Task: estimate the r²SCAN with HSE06's shift result for melt-quenched amorphous Si₀.₅₃Ca₀.₄₇O₀.₈₁₃N₀.₄₇₈ (remark: a learned potential made the glass).
Answer: computed Tauc gap 4.92 eV and n(633 nm) 1.813

Task: estimate the r²SCAN+D3 result for melt-quenched amorphous Ge₃₂Te₅₁.₇S₁₆.₃ (remark: a learned potential made the glass).
Answer: E_form -0.0300 eV atom⁻¹

Q: What does r²SCAN+rVV10 give for amorphous Si73H27 at 2.046 g/cm³ (remark: a learned potential made the glass)?
A: The Young's modulus is 80.3 GPa, the CN_avg is 3.98, the average nearest-neighbor bond length is 2.345 Å, the E_form is 0.213 eV atom⁻¹ and the calculated pressure is 1.2 GPa.

Q: What does r²SCAN+rVV10 give for melt-quenched amorphous 41.8Al₂O₃-39.7HfO₂-18.4ZrO₂ (mol%) (remark: a learned potential made the glass)?
A: The mass density is 5.699 g/cm3, the Young's modulus is 166 GPa, the cation coordination number (mean) is 5.48, the average nearest-neighbor bond length is 1.968 Å and the E_form is -3.43 eV atom⁻¹.